diamond cubic Si (Fd-3m), Ge on Si's site next to Zn on Si's site, net spin 2 μB at charge 0 and 1 μB at charge -1
functional: r2SCAN
remark: the spin is unsure; the carrier changes its orbital on the way; depends on the cell's size; such barriers missed their lab check, and real ones can be far lower
Marcus capture barrier (electron capture at charge 0): 1.54 eV
Marcus capture barrier (hole capture at charge -1): 0.15 eV

monoclinic HfO2, Zr_Hf–Zr_Hf center, total spin moment of 0 μB in the 0 charge state and 1 μB in the -1 charge state
functional: HISS
remark: from an extrapolated curve; such barriers missed their lab check, and real ones can be far lower
Marcus capture barrier (electron capture at charge 0): 0.09 eV

4H-SiC (P63mc), Cl on C's site next to interstitial F, on the hexagonal site of C, net spin 1 μB at charge +1 and 0 μB at charge 0
functional: DD-r2SCAN
remark: other motions may carry the capture; such barriers missed their lab check, and real ones can be far lower
Marcus capture barrier (electron capture at charge +1): 0.10 eV

zincite (ZnO), point defect Mo_Zn, total spin moment of 1 μB in the +3 charge state and 2 μB in the +2 charge state
functional: HSE06
remark: such barriers missed their lab check, and real ones can be far lower
Marcus capture barrier (electron capture at charge +3): 0.04 eV
Marcus capture barrier (hole capture at charge +2): 0.00 eV

beta-Ga2O3, V_Ga–H_i center, Ga site in a shell of 4 O, mean radius 1.84 Å, charge states 0 and -1 with net moments of 2 μB and 1 μB respectively, the 0 state being metastable
functional: HSE06
remark: one charge is never the lowest (negative U); the spin is unsure; the carrier changes its orbital on the way; the host also self-traps holes; such barriers missed their lab check, and real ones can be far lower
Marcus capture barrier (hole capture at charge -1): 0.01 eV

zinc-blende GaP (F-43m), Pd on Ga's site, net spin 2 μB at charge +1 and 3 μB at charge 0
functional: HSE06
remark: the spin is unsure; such barriers missed their lab check, and real ones can be far lower
Marcus capture barrier (hole capture at charge 0): 0.00 eV

monoclinic ZrO2 (P21/c), Mg on Zr's site, net spin 1 μB at charge -1 and 0 μB at charge -2
functional: DD-r2SCAN
remark: one charge is never the lowest (negative U); from an extrapolated curve; such barriers missed their lab check, and real ones can be far lower
Marcus capture barrier (electron capture at charge -1): 1.74 eV

bixbyite In2O3 (Ia-3), Mg_In–V_In center, at In sites with 6 O neighbors (average 2.18 Å) and 6 O neighbors (average 2.19 Å), spin moment 4 μB in the +2 charge state and 3 μB in the +1 charge state
functional: HISS
remark: the same atoms are lower as another defect; such barriers missed their lab check, and real ones can be far lower
Marcus capture barrier (electron capture at charge +2): 0.39 eV

zinc-blende GaAs (F-43m), S on As's site next to a vacancy of As, net spin 0 μB at charge +2 and 1 μB at charge +1
functional: r2SCAN
remark: one charge is never the lowest (negative U); the pair isn't bound at some charges; the carrier changes its orbital on the way; one vibration describes it poorly; such barriers missed their lab check, and real ones can be far lower
Marcus capture barrier (electron capture at charge +2): 0.01 eV
classical capture barrier from the configuration-coordinate curves (hole capture at charge +1): 0.07 eV
Marcus capture barrier (hole capture at charge +1): 0.02 eV